Calculated properties

formula & symmetry & case & functional & remark & result \\
\hline
Fe$_{4}$Pt$_{4}$Ni (100) & I4/mmm, No. 139 & 4.0-Å-thick slab & PBEsol+SOC & - & electronic DOS in a window of about ±0.2 eV centered on the Fermi energy 1.409 states/eV per atom; highest spin moment of any atom 2.950 μ_B; magnitude of the largest atomic orbital magnetic moment 0.089 μ_B \\
FeAuZn (001) & P4/nmm, No. 129 & 9.5-Å-thick slab & HSE12s & - & electronic DOS in a window of about ±0.2 eV centered on the Fermi energy 0.308 states/eV per atom; spin polarisation near the Fermi level -30.68 %; highest spin moment of any atom 3.263 μ_B \\
TiNbC$_{2}$ (110) & P4/mmm, No. 123 & 6.6-Å-thick slab & DFT (r2SCAN) & - & electronic DOS in a window of about ±0.2 eV centered on the Fermi energy 0.261 states/eV per atom \\
Ru$_{3}$Ir (10-10) & P6$_{3}$/mmc, No. 194 & 9.3-Å-thick slab & r2SCAN+rVV10 & doubtful & electronic DOS in a window of about ±0.2 eV centered on the Fermi energy 1.290 states/eV per atom \\
HfTiCu (110) & P4/nmm, No. 129 & 6.5-Å-thick slab & HISS & - & electronic DOS in a window of about ±0.2 eV centered on the Fermi energy 0.941 states/eV per atom \\
Fe$_{2}$Co$_{4}$CGe$_{2}$ (101) & I4/mmm, No. 139 & 16.5-Å-thick slab & DFT (r2SCAN) & - & electronic DOS in a window of about ±0.2 eV centered on the Fermi energy 0.851 states/eV per atom; spin polarisation near the Fermi level -42.05 %; highest spin moment of any atom 2.555 μ_B \\
BaSr$_{2}$Zn (110) & P4mm, No. 99 & 8.5-Å-thick slab & DFT (r2SCAN) & doubtful & electronic DOS in a window of about ±0.2 eV centered on the Fermi energy 1.324 states/eV per atom \\
Y$_{2}$CoZn (110) & P4/mmm, No. 123 & 4.8-Å-thick slab & DFT (PBEsol) & doubtful & electronic DOS in a window of about ±0.2 eV centered on the Fermi energy 1.003 states/eV per atom \\
D019 WIr3 & P63/mmc & (10-10) surface, 14.3 Å film & DFT (LDA) & doubtful & electronic DOS in a window of about ±0.2 eV centered on the Fermi energy 0.731 states/eV per atom \\
PdZnIn$_{4}$ (101) & P4/mmm, No. 123 & 3.7-Å-thick slab & DFT (PBEsol) & doubtful & electronic DOS in a window of about ±0.2 eV centered on the Fermi energy 0.439 states/eV per atom \\
lutetium polonide (110) & Fm-3m, No. 225 & 6.5-Å-thick slab & hybrid DFT (HSE06) & doubtful & electronic DOS in a window of about ±0.2 eV centered on the Fermi energy 0.697 states/eV per atom \\
MgAgSn (110) & I4/mmm, No. 139 & 4.5-Å-thick slab & DFT (r2SCAN) & - & electronic DOS in a window of about ±0.2 eV centered on the Fermi energy 0.244 states/eV per atom \\